DFT results

Calculations on Zr$_2$SnSe$_6$ (P$\bar{3}$m1) with HSE06+D3(BJ) yield a volume of 24.0 Å³/atom.
With LAK, we obtain for NaCaCoH$_6$ (F$\bar{4}$3m) a calculated smallest direct gap of 2.823 eV.
With r2SCAN+D3(BJ), we obtain for 4H-SnS$_2$ (-2.4% strain applied along the [11$\bar{2}$0] axis) a mean transverse strain of 0.617 %.
Calculations on MoN (I4/mmm) (in the CrN lattice) with SCAN+rVV10 yield a density of states within about 0.4 eV of the Fermi level of 0.648 states/eV per atom.
Calculations on BaPt$_3$O$_6$ (Cmmm) with WC yield a density of states within about 0.2 eV of the Fermi level of 0.291 states/eV per atom.
Calculations on Mg4SSe3 (Pm-3m) (at 12 GPa) with PET-OMAD-S (machine-learned potential) yield a volume of 17.0 Å³/atom.
With DFT-r2SCAN, we obtain for Zn2HfO4 (Fd-3m) (remark: without LO-TO splitting) a highest zone-center phonon frequency of 769 cm-1.
Calculations on MoMn$_4$ (I4/m) with PBEsol+SOC (remark: doubtful) yield a density of states within about 0.2 eV of the Fermi level of 1.620 states/eV per atom, a largest spin moment on one atom of 2.823 μB and a largest orbital moment on one atom, in size of 0.009 μB.